Calculated properties

DFT (r2SCAN) predicts that SrYPd10 [Pmmm] has an electronic density of states at the Fermi level N(EF) of 0.95 per eV per atom.